Calculated properties

* Ag2PdP2O7 [C2/c], (110) surface: r2SCAN+rVV10 semi-local DFT electron affinity (EA) 5.64 eV, E_vac − E_VBM (semilocal DFT) 7.27 eV
* BaMg2Cl6 [P-31m], (10-11) surface: r2SCAN+rVV10 (remark: about 0.4 eV less on a face of like energy) semi-local DFT electron affinity (EA) 1.78 eV, E_vac − E_VBM (semilocal DFT) 8.02 eV
* BeGeAs2 [I-42d], (110) surface: r2SCAN+rVV10 semi-local DFT electron affinity (EA) 4.34 eV, E_vac − E_VBM (semilocal DFT) 5.15 eV
* HgAs2O6 [P-31m], (10-12) surface: r2SCAN+rVV10 semi-local DFT electron affinity (EA) 6.20 eV, E_vac − E_VBM (semilocal DFT) 7.71 eV
* Mg2CdSe3 [Cc], (010) surface: r2SCAN+rVV10 semi-local DFT electron affinity (EA) 4.04 eV, E_vac − E_VBM (semilocal DFT) 6.50 eV
* rhombohedral LaGaO3 [R-3c], (11-20) surface: r2SCAN+rVV10 (remark: about 1.1 eV less on a face of like energy) semi-local DFT electron affinity (EA) 2.30 eV, E_vac − E_VBM (semilocal DFT) 6.77 eV
* Rb2SnSi3O9 [P63/m], (10-10) surface: r2SCAN+rVV10 semi-local DFT electron affinity (EA) 1.83 eV, E_vac − E_VBM (semilocal DFT) 6.72 eV
* BiZrO4 [P-1], (01-1) surface: r2SCAN+rVV10 (remark: about 0.4 eV less on a face of like energy) semi-local DFT electron affinity (EA) 4.86 eV, E_vac − E_VBM (semilocal DFT) 6.16 eV
* GaAl2P3 [Cc], (010) surface: r2SCAN+rVV10 semi-local DFT electron affinity (EA) 3.95 eV, E_vac − E_VBM (semilocal DFT) 5.81 eV
* Cu2ZnSiSeS3 [Cm], (001) surface: r2SCAN+rVV10 semi-local DFT electron affinity (EA) 3.29 eV, E_vac − E_VBM (semilocal DFT) 4.75 eV
* LiZn2V3O8 [C2/m], (20-1) surface: r2SCAN+rVV10 semi-local DFT electron affinity (EA) 3.22 eV, E_vac − E_VBM (semilocal DFT) 3.81 eV
* margarosanite (Ca2PbSi3O9), (001) surface: r2SCAN meta-GGA semi-local DFT electron affinity (EA) 1.72 eV, E_vac − E_VBM (semilocal DFT) 6.66 eV